Computed values

## 3C-SiC (F-43m) with P on 3.7% of the C sites (1.8×10²¹ cm⁻³), periodic array of neutral dopants, at the undoped r2SCAN lattice, no spin-orbit coupling
TASK on r²SCAN geometries results
remark: the same calculation in HSE06 missed its lab check
height of the Fermi level above the valence band top: 2.546 eV
electron effective mass from the plasma frequency: 0.358 m_e
plasma energy Ep without background dielectric screening: 2.62 eV

## InGaZnO4 (R3m) with Si on 25% of the Ga sites (3.1×10²¹ cm⁻³), crystal with Ga and Zn in separate layers, periodic array of neutral dopants, at the undoped r2SCAN lattice, no spin-orbit coupling
LAK on r²SCAN geometries results
remark: the same calculation in HSE06 missed its lab check; the Fermi level is uncertain
height of the Fermi level above the valence band top: 3.851 eV
blue shift of the absorption edge: 1.878 eV

## InP (F-43m) with Sn on 3.7% of the In sites (7.3×10²⁰ cm⁻³), periodic array of neutral dopants, at the undoped r2SCAN+rVV10 lattice, no spin-orbit coupling
r²SCAN results
remark: the same calculation in HSE06 missed its lab check; the Fermi level is uncertain; the sampled k-points may miss some valleys
height of the Fermi level above the valence band top: 1.976 eV
blue shift of the absorption edge: 0.986 eV

## monoclinic β-Ga2O3 (C2/m) with 1.67% of the Ga atoms replaced by Hf (6.3×10²⁰ cm⁻³), r2SCAN cell dimensions of the dopant-free crystal, periodic neutral dopants on 6-coordinate sites with O ligands, spin-orbit effects excluded
LAK on r²SCAN geometries results
remark: the same calculation in HSE06 missed its lab check
height of the Fermi level above the valence band top: 4.100 eV
blue shift of the absorption edge: 0.864 eV
electron effective mass from the plasma frequency: 0.397 m_e
plasma energy Ep without background dielectric screening: 1.48 eV